Simulation summary

## ZrSn2C3 (Imm2)
PET-OMat-S (machine-learned potential) results
G_VRH: 51.14 GPa
aggregate Young's modulus Y (VRH): 135.2 GPa
Hill-averaged Poisson ratio: 0.322
polycrystalline P-wave velocity: 5.663 km s⁻¹
transverse sound velocity vt of the polycrystalline aggregate: 2.904 km s⁻¹
elastic-constant Debye temperature TD: 379.3 K

## V5Pt (C2/m)
HSE06 results
G_VRH: 81.48 GPa
aggregate Young's modulus Y (VRH): 219.3 GPa
Hill-averaged Poisson ratio: 0.346
polycrystalline P-wave velocity: 6.059 km s⁻¹
transverse sound velocity vt of the polycrystalline aggregate: 2.943 km s⁻¹
elastic-constant Debye temperature TD: 416.2 K

## D022-TiGa3
PET-OMAD-S (machine-learned potential) results
G_VRH: 67.97 GPa
aggregate Young's modulus Y (VRH): 167.7 GPa
elastic stiffness c11: 186.7 GPa
elastic stiffness c12: 95.04 GPa
elastic stiffness c13: 46.35 GPa
elastic stiffness c33: 197.0 GPa

## SrCaMgPSb (Cmc21)
PET-MAD-S 1.6 (machine-learned potential) results
G_VRH: 27.12 GPa
aggregate Young's modulus Y (VRH): 66.72 GPa
Hill-averaged Poisson ratio: 0.230
polycrystalline P-wave velocity: 4.666 km s⁻¹
transverse sound velocity vt of the polycrystalline aggregate: 2.763 km s⁻¹
elastic-constant Debye temperature TD: 298.3 K